{"formula": "Y₄InS₂", "sg": "No. 11", "case": "Ga_In center, 1 of 4 replaced", "xc": "HSE06", "density of states within about 0.4 eV of the Fermi level [states/eV per atom]": 0.495}
{"formula": "Pd₈SnSb₂", "sg": "No. 12", "xc": "r2SCAN", "density of states within about 0.4 eV of the Fermi level [states/eV per atom]": 0.370}